First-principles data

[r2SCAN+rVV10] C8H12BGaIN4S2 in C2/m: computed band gap = 2.74 eV
[HSE06 hybrid DFT] monoclinic AgRbSe3 in No. 15: computed band gap = 1.14 eV
[r2SCAN+U] tetragonal CrO6Sr2Ta in No. 87: computed band gap = 2.73 eV
[HSE06 hybrid DFT] Rb2Cr(SO4)2·6H2O in P21/c: computed band gap = 3.89 eV